Calculated properties

When SiMe3(NHSiMe3) adsorbed on Si(111), with one H on each top Si atom (coverage 0.87 per nm², intact) is calculated with r2SCAN+rVV10, the shortest nonbonded distance from adsorbate H to surface H is 2.42 Å.